First-principles data

Task: estimate the r2SCAN result for the (11-20) surface of PrMgPt in P-62m (ending in Mg over 2 Pr).
Answer: workfunction 2.87 eV

Q: What does r2SCAN+rVV10 with HSE06 band edges give for a F_Se center in 3R-InSe (site 3a at 0 0 0.28) (remark: further charges may be stable)?
A: The (+1/−1) transition level above the valence band is 0.83 eV and the (+1/−1) transition level below the conduction band is 0.32 eV.